Calculated properties

Q: What does PBEsol with a finer k-mesh on r2SCAN+rVV10 geometries give for a shorted capacitor of polar (Pca21) Hf0.5Zr0.5O2 (001) between W(110) electrodes (8 cation planes thick, ordered alloy, at +1% biaxial strain, bcc W strained to fit the film, abrupt single-domain model, polarization counted from cubic fluorite) (remark: the same calculation in r2SCAN+rVV10 missed its lab check; includes any change in the interface's bonding)?
A: The change in the electron barrier on polarization switching (pointing away from the electrode minus toward it) is -0.27 eV.

Task: estimate the harmonic transition-state theory on RPBE//rev-vdW-DF2 result for the reaction Rh(C2H4)2(Cp)* → Rh(C2H4)2* + (Cp)* on Si-terminated MnP-type RhSi(011) (axes b < a < c) (remark: DFT didn't follow the whole path; the saddle is mainly another motion than the bond's breaking).
Answer: log10 of the backward rate constant in s⁻¹ (300 °C, per site at unit coverages) -4.3 and log10 of the reaction probability per collision from the gas (300 °C) -15.0

Task: estimate the vdW-DF2 result for Si(NMe2)4 adsorbed on bare Cu(111) (adsorbed as the whole molecule, 1.14 per square nanometre) (remark: the same calculation in r2SCAN+rVV10 missed its lab check).
Answer: adsorption energy (negative if bound) -0.69 eV

Task: estimate the PBE0-D3(BJ)//ωB97X-D3(BJ) result for the gas-phase dissociative ionization e⁻ + CF3CH2OH → CF3CHOH⁺ + H + 2 e⁻ (parent molecule: 2,2,2-trifluoroethanol).
Answer: thermochemical threshold energy at 0 K 12.18 eV

Q: What does GGA-PBEsol give for randomly placed Al atoms on Ta sites in TaN (tantalum nitride) (Fm-3m, No. 225) (12% of Ta sites, equivalent to 5.8 per 100 total lattice sites) (remark: the perfect host distorts too)?
A: The density is 14.3 g/cm³ and the volume change from the perfect crystal with as many sites (uncertain by 0.5 points or more) is -1.9 %.

Q: What does PBEsol ΔSCF on HSE06 geometries give for an O atom (bonded to 1 Hf at 2.02 Å and 2 In at 2.08 to 2.19 Å; 0.3 Å into the amorphous HfO2 from the interface) in a stack of HfO2 on indium-terminated (001) InP (remark: atoms' shifts narrowly missed their lab check; one small model of the interface)?
A: The core-level O 1s binding-energy shift (relative to the mean line inside the amorphous HfO2) is 0.01 eV, the initial-state part of the O 1s shift (relative to the mean line inside the amorphous HfO2) is 0.44 eV and the final-state (screening) part of the O 1s shift (relative to the mean line inside the amorphous HfO2) is -0.43 eV.

Task: estimate the r²SCAN result for interstitial C at the coincidence interface of IrAl(110) with Ta-terminated WC-type TaN(0001) (most stable interstitial site, one solute atom per 1.14 nm², matched at 9:16 surface cells, rotated by 5.9°, TaN strained by -0.4% and -4.2%) (remark: not checked against measurements; an idealized interface, with no sites tried inside the TaN).
Answer: segregation energy from an interstitial site in bulk IrAl (negative if bound) -4.38 eV

Q: What does LDA give for w-GaN with 6.25% O on the anion sublattice and 2.08% compensating vacancies on the cation sublattice (Ga47N45O3 cell at its equilibrium lattice parameters) (remark: the same calculation in r2SCAN+rVV10 missed its lab check)?
A: The optical permittivity perpendicular to c is 5.52 and the optical permittivity along c is 5.68.

Q: What does r²SCAN give for an O atom (neighbours Ga at 1.94 Å (which has 3 O), Zn at 2.00 Å (4 O), Zn at 2.01 Å (4 O), In at 2.25 Å (6 O); 2.6 Å from the defect) at an O vacancy (charge +1; the missing O was bonded to 1 Ga and 3 Zn; nearest metals Ga at 1.7 Å, Zn at 2.1 Å, Zn at 2.4 Å, Zn at 2.7 Å and Zn at 3.3 Å) in a-InGaZnO (In:Ga:Zn = 1:3:6) (remark: a learned potential made the glass; this form is never the stable one in HSE06)?
A: The net s spin on the atom (in its PAW sphere) is 0.013 electrons and the net p spin on the atom (in its PAW sphere) is 0.067 electrons.

Q: What does LDA give for the rutile modification of TiO2 ((100) film strained 50% of the way to the lattice of IrO2, space group P42nm, the ideal rutile cell's axes) (remark: not checked against measurements; functionals give different space groups; the cell is polar, so this may be a frozen ferroelectric's response; undoped rutile TiO2 comes out much too soft)?
A: The ionic polarization from formal charges is 21.5 μC/cm².

Q: What does r2SCAN-D4//ωB97X-D3(BJ) give for electron-impact ion-pair formation from gas-phase ClO2 giving ClO⁺ and O⁻ (remark: not checked against measurements)?
A: The thermochemical threshold energy at 0 K is 12.01 eV.

Task: estimate the ωB97M-V//ωB97X-D3(BJ) result for the gas-phase dissociation SiHMe⁺ → SiMe + H⁺ (remark: not checked against measurements).
Answer: dissociation energy at 0 K 8.41 eV

Task: estimate the rev-vdW-DF2 result for Al(CH3)2Cp adsorbed on Al/Rh-terminated RhAl(110) (remark: this method missed its lab check).
Answer: formation energy (against Al(CH3)2Cp(g)) -2.42 eV and formation energy (against Al(s), CH4(g) and H2(g)) 4.63 eV

Task: estimate the ωB97M-V/SMD//B3LYP-D4 with 12 explicit outer waters result for the formation of [Al(H3SiO4)2(H2O)4]⁺ from [Al(H3SiO4)(H2O)5]²⁺ and H3SiO4⁻ with release of H2O in aqueous solution (ligand, in any protonation state: silicate) (remark: this method missed its lab check; the method's mean absolute error on like measurements is 1.8 log units).
Answer: log10 of the binding constant at 25 °C 4.5 and standard Gibbs energy of reaction at 25 °C -25.7 kJ/mol

Q: What does r²SCAN give for substitutional Sr on the Ge site (Sr_Ge) in ordered Ge0.25Si0.75 (P-4m2, No. 115) (alloy with an ordered atomic arrangement)?
A: The unpaired electrons (charge 0) is 0.0, the unpaired electrons (charge -1) is 1, the unpaired electrons (charge -2) is 0.0 and the local moment on the Sr atom (charge -1, in its PAW sphere) is 0.02 μB.

Task: estimate the rev-vdW-DF2 result for solid Zr(C13H19)(C7H7) (C13H19 has SMILES C=C(C)[CH-]C1=CCC2CC1C2(C)C, C7H7 has SMILES C1=CC=C[CH-]C=C1) (molecular crystal structure, sp. gr. P212121, primitive cell containing 4 f.u.) (remark: this method missed its lab check on differences between like compounds; this functional's sublimation energies depend on the pseudopotentials).
Answer: static sublimation energy (no vibrations) 129.2 kJ/mol, sublimation enthalpy at 298 K (estimated as the static energy minus 2RT) 124.2 kJ/mol, energy to separate the crystal into unrelaxed molecules 132.3 kJ/mol and energy change of a free molecule on relaxing from its shape in the crystal -3.1 kJ/mol

Task: estimate the PBEsol ΔSCF on r2SCAN+rVV10 geometries result for a Si atom (in CH3Cl2Si; bonded to C and 2 Cl, and to O of the surface) of reacted SiMeCl3 (split into CH3Cl2Si (on O) and Cl (with no bond to the surface)) on a-Al2O3 functionalized with OH at 7.2 groups/nm² (surface coverage 0.90 nm⁻²) (remark: not checked against measurements; one small patch, and a learned potential made the glass; the surface is metastable, as it has a lower form; other products may be lower).
Answer: core-level Si 2p3/2 binding-energy shift (relative to Si bonded to C and 3 Cl in gaseous SiMeCl3) -1.57 eV

Q: What does r²SCAN give for a Ga atom (bonded to 4 O; 3.73 Å from the defect) at interstitial H (charge +1; as a hydroxyl; nearest metals Zn at 2.5 Å, In at 2.7 Å, Ga at 3.2 Å, Ga at 3.4 Å and Zn at 3.5 Å) in low-density amorphous structure of InGaZnO4 at 5.24 grams per cubic centimetre (remark: such values missed their lab check; a learned potential made the glass)?
A: The quadrupole coupling C_Q of ⁷¹Ga is -12.8 MHz and the field-gradient asymmetry η is 0.82.

Q: What does r2SCAN on r2SCAN+rVV10 geometries give for a free-standing (011) slab of polar orthorhombic (Pca21) HfO2 with 8 cation layers (polar axis ∥ c, surface O-to-F exchange (2 F per O) at a coverage of 3 exchanged O per 37 Å² on each face) (remark: not checked against measurements)?
A: The energy of the crystal that it was cut from relative to the bulk monoclinic (P21/c) phase is 61.7 meV per cation and the vacuum level at the polarization's positive face minus that at its negative face is -1.15 eV.

Task: estimate the HSE06 on r2SCAN+rVV10 geometries result for scandium-doped wurtzite AlN (25% of cation sites) (film orientation (0001), biaxial strain +3%, one Al36Sc12N48 SQS, switching path: uniform, via layered hexagonal) (remark: not checked against measurements).
Answer: switching barrier 101.2 meV per formula unit

Task: estimate the RPBE//rev-vdW-DF2 result for the reaction Rh(Me-amd)(CO)2(g) → Rh(s) + 1/2 CH3NC(CH3)NCH2(g) + HCN(g) + 2 CO(g) + CH4(g) (Me-amd: N,N'-dimethylacetamidinate) (remark: this method missed its lab check, putting depositions too far uphill).
Answer: electronic reaction energy 2.21 eV, reaction free energy with each gas at 1 bar (200 °C) -0.45 eV, reaction free energy with each gas at 1 bar (300 °C) -0.95 eV and reaction free energy with each gas at 1 bar (400 °C) -1.43 eV

Task: estimate the BEEF-vdW on rev-vdW-DF2 geometries result for an ordered monolayer of the alcohol C12H26O (R-OH → RO* + ½ H2, R = dodecyl) on bare Ru(0001) surface (1-molecule cell, 3.97 molecules/nm²) (remark: not checked against measurements).
Answer: reaction energy per molecule (from the uncoated surface and the gas, negative if favourable) -1.27 eV and work function of the uncoated surface 5.23 eV

Q: What does ωB97M-V//ωB97X-D3(BJ) give for loss of I⁻ from gaseous BiI⁻ leaving a neutral Bi atom (remark: not checked against measurements; a ground state's spin is unsure)?
A: The dissociation energy at 0 K is 0.98 eV.

Q: What does RPBE give for a single Cu adatom on Ag(111) (unreacted with the surface) (remark: the same calculation in r2SCAN+rVV10 missed its lab check)?
A: The binding energy against the free atom (positive if bound) is 1.95 eV.

Q: What does GGA-PBEsol give for polar orthorhombic (Pca21) HfO2 with La on 6.25% of the cation sites, Gd on 6.25% of the cation sites and compensating vacancies on 3.12% of the O sites (stress-free, one quasi-random Hf28La2Gd2O62 cell) (remark: not checked against measurements)?
A: The mean optical permittivity is 5.03.

Task: estimate the r²SCAN result for a Zn atom (bonded to 4 O; 2.56 Å from the defect) at interstitial H (charge +1; as a hydroxyl; nearest metals Zn at 2.6 Å, In at 2.6 Å, In at 2.8 Å, Zn at 2.8 Å and Ga at 3.0 Å) in amorphous In-Ga-Zn oxide (In:Ga:Zn = 1:1:2) (remark: not checked against measurements; a learned potential made the glass; without the cell's charged background, about 0.2 eV higher per unit of positive charge; with the core hole its sign may differ).
Answer: initial-state Zn 1s binding-energy shift (relative to its element's mean in the defect-free film) 0.16 eV and initial-state Zn 1s binding-energy shift (relative to the same atom without the defect) 0.15 eV

Q: What does r²SCAN give for La on Li's site in ferroelectric LiTaO3 (R3c)?
A: The distance from the La atom to its nearest neighbour, O (charge +2) is 2.26 Å and the displacement of the La atom from the lattice site (charge +2) is 0.52 Å.

Q: What does HISS give for Se at a substitutional site (Se_Si) in Si (silicon) (overall spin moment 1 μB when the defect charge is +1, 0 μB when it is 0) (remark: such values missed their lab check)?
A: The relaxation energy (charge +1, from the geometry of charge 0) is 0.02 eV, the Huang Rhys factor (charge +1, from the geometry of charge 0) is 0.51, the effective phonon energy (charge +1, along the +1/0 configuration coordinate) is 38 meV, the relaxation energy (charge 0, from the geometry of charge +1) is 0.02 eV, the Huang Rhys factor (charge 0, from the geometry of charge +1) is 0.50 and the effective phonon energy (charge 0, along the +1/0 configuration coordinate) is 38 meV.

Q: What does harmonic transition-state theory on RPBE//rev-vdW-DF2 give for the reaction MoO2(CH3C(O)CC(CH3)O)(acac)* → MoO2(acac)* + CH3C(O)CC(CH3)O* on Mo(110) (acac: acetylacetonate) (remark: the barrier may be too low, as DFT didn't follow the whole path; the barrier may be far too high, as the path may not begin at the reactant's lowest pose)?
A: The log10 of the backward rate constant in s⁻¹ (300 °C, per site at unit coverages) is 1.4.

Q: What does r²SCAN give for a Si dangling bond (backed by two O and one Si) with added O near the interface of SiO2 on Si(110) (1.4 Å into the a-SiO2 from interface 1) (remark: one site in one model; the site was built around H, so may be tight; a lower structure may be missing; the passivant also bonds to other atoms; not checked against measurements)?
A: The passivation reaction energy (negative if exothermic) exchanging atoms with O2 molecules (Fermi level at mid-gap of Si) is -4.91 eV and the passivation reaction energy (negative if exothermic) from H2O, releasing H2 (Fermi level at mid-gap of Si) is -2.43 eV.

Q: What does r²SCAN give for a Zn atom (bonded to 4 O; 3.88 Å from the defect) at interstitial H (charge -1; as H on metal; nearest metals Ga at 1.5 Å, Ga at 1.9 Å, Ga at 3.1 Å, Ga at 3.6 Å and In at 3.8 Å) in a-InGaZnO (In:Ga:Zn = 2:3:1) (remark: not checked against measurements; a learned potential made the glass; usually not the lowest form at this charge; includes a lasting rearrangement of the glass; without the cell's charged background, about 0.2 eV higher per unit of positive charge; with the core hole its sign may differ)?
A: The initial-state Zn 1s binding-energy shift (relative to its element's mean in the defect-free film) is 0.30 eV and the initial-state Zn 1s binding-energy shift (relative to the same atom without the defect) is 0.13 eV.

Q: What does r2SCAN-D4//PBE0-D3(BJ) give for the gas-phase reaction Ta(nPr)F4 → TaHF4 + propene (remark: not checked against measurements; the saddle lies below the separated products)?
A: The activation enthalpy at 298 K (one step) is 122.4 kJ/mol.